Calculated properties

| formula | symmetry | system | method | remark | effective mass of electrons [m_0] |
|---|---|---|---|---|---|
| triclinic C₂₈H₂₆Ge₂ | P-1, #2 | - | TASK | - | 3.45 |
| monoclinic AgAuCl₄ | C2/m, #12 | constrained to the AgAuBr₄ lattice | rev-vdW-DF2 | doubtful | 1.38 |
| rhombohedral perovskite AlBiO₃ | - | uniaxial ε_[11-20] = +2.4%, ε_⊥ = 0 | PBEsol | - | 0.40 |
| monoclinic O₇SrTi₂Zr | C2, #5 | - | optB86b-vdW | - | 1.93 |